{"formula": "indium-doped Hf₀.₅Zr₀.₅O₂, monoclinic P21/c polymorph, 18.8% cation-site substitution, 4.69% of O sites vacant as compensation", "case": "zero external stress, random alloy modelled by one Hf₁₃Zr₁₃In₆O₆₁ SQS", "xc": "HSE06 on r2SCAN+rVV10 geometries", "remark": "not checked against measurements; the polar phase is strongly distorted; a more distorted form of the stress-free polar phase is lower", "energy difference from the polar Pca2_1 phase, E − E(Pca2_1) [meV per formula unit]": -72.4}
{"formula": "tetragonal P42/nmc phase of HfO₂ with La (6.25% of cation sites) and Y (6.25% of cation sites), charge-balanced by vacancies on 3.12% of the O sublattice", "case": "zero external stress, random alloy modelled by one Hf₂₈La₂Y₂O₆₂ SQS", "xc": "r2SCAN+rVV10", "remark": "this method missed its lab check; the tetragonal cell is distorted, and is tetragonal only on average", "energy difference from the polar Pca2_1 phase, E − E(Pca2_1) [meV per formula unit]": -2.5}
{"formula": "non-polar orthorhombic (Pbcn) Hf0.5Zr0.5O2 with Ce on 3.12% of the cation sites", "case": "stress-free, one quasi-random Zr16Hf15CeO64 cell", "xc": "DFT (r2SCAN)", "remark": "not checked against measurements", "energy difference from the polar Pca2_1 phase, E − E(Pca2_1) [meV per formula unit]": 47.0}
{"formula": "Gd,Ta co-doped antipolar orthorhombic Pbca HfO₂ with 6.25% Gd and 6.25% Ta on the cation sites", "case": "zero external stress, random alloy modelled by one Hf₂₈Gd₂Ta₂O₆₄ SQS", "xc": "r2SCAN+rVV10", "remark": "not checked against measurements", "energy difference from the polar Pca2_1 phase, E − E(Pca2_1) [meV per formula unit]": -19.4}
{"formula": "tetragonal (P42/nmc) Hf0.5Zr0.5O2 with Ba on 9.38% of the cation sites and compensating vacancies on 4.69% of the O sites", "case": "stress-free, one quasi-random Zr15Hf14Ba3O61 cell", "xc": "DFT (LDA)", "remark": "the same calculation in r2SCAN+rVV10 missed its lab check; a more distorted form of the stress-free polar phase is lower; the tetragonal cell is distorted, and is tetragonal only on average", "energy difference from the polar Pca2_1 phase, E − E(Pca2_1) [meV per formula unit]": -56.3}
{"formula": "monoclinic (P21/c) HfO2 with W on 6.25% of the cation sites and compensating vacancies on 3.12% of the cation sites", "case": "stress-free, one quasi-random Hf29W2O64 cell", "xc": "DFT (r2SCAN)", "remark": "not checked against measurements", "energy difference from the polar Pca2_1 phase, E − E(Pca2_1) [meV per formula unit]": -61.6}
{"formula": "Ca:ZrO₂, monoclinic P21/c, with Ca on 3.12% of cation sites, compensating V_O on 1.56% and uncompensated V_O on 1.56% of O sites", "case": "zero external stress, random alloy modelled by one Zr₃₁CaO₆₂ SQS", "xc": "r2SCAN+rVV10", "remark": "not checked against measurements", "energy difference from the polar Pca2_1 phase, E − E(Pca2_1) [meV per formula unit]": -22.2}
{"formula": "non-polar orthorhombic (Pbcn) HfO2 with Co on 3.12% of the cation sites and compensating vacancies on 1.56% of the O sites", "case": "stress-free, one quasi-random Hf31CoO63 cell", "xc": "r2SCAN+rVV10", "remark": "not checked against measurements", "energy difference from the polar Pca2_1 phase, E − E(Pca2_1) [meV per formula unit]": 81.1}
{"formula": "non-polar orthorhombic (Pbcn) Hf0.5Zr0.5O2 with Nb on 12.5% of the cation sites and N on 6.25% of the anion sites", "case": "stress-free, one quasi-random Hf14Zr14Nb4O60N4 cell", "xc": "HSE06 on r2SCAN+rVV10 geometries", "remark": "not checked against measurements", "energy difference from the polar Pca2_1 phase, E − E(Pca2_1) [meV per formula unit]": 4.6}
{"formula": "Lu,Nb co-doped antipolar orthorhombic Pbca Hf₀.₅Zr₀.₅O₂ with 12.5% Lu and 12.5% Nb on the cation sites", "case": "zero external stress, random alloy modelled by one Hf₁₂Zr₁₂Lu₄Nb₄O₆₄ SQS", "xc": "DFT (r2SCAN)", "remark": "not checked against measurements", "energy difference from the polar Pca2_1 phase, E − E(Pca2_1) [meV per formula unit]": -10.8}
{"formula": "antipolar orthorhombic (Pbca) HfO2 with Ce on 6.25% of the cation sites, with the dopants filling adjacent cation planes in turn, normal to the polar phase's b axis", "case": "stress-free, Hf30Ce2O64 cell", "xc": "DFT (LDA)", "remark": "not checked against measurements", "energy difference from the polar Pca2_1 phase, E − E(Pca2_1) [meV per formula unit]": -15.3}
{"formula": "tetragonal (P42/nmc) HfO2 with Al on 6.25% of the cation sites and Ta on 6.25% of the cation sites", "case": "stress-free, one quasi-random Hf28Al2Ta2O64 cell", "xc": "DFT (PBEsol)", "remark": "the same calculation in r2SCAN+rVV10 missed its lab check; the tetragonal cell is distorted, and is tetragonal only on average", "energy difference from the polar Pca2_1 phase, E − E(Pca2_1) [meV per formula unit]": 23.8}